DFT results

Q: What does r2SCAN give for LiK2Sb3O9 (space group C2/c)?
A: The average volume per atom is 14 Å3/atom.

Task: estimate the r2SCAN result for the zinc cobalt tantalum nitride Zn3CoTaN4 (space group P-1).
Answer: calculated band-gap energy 0.5 eV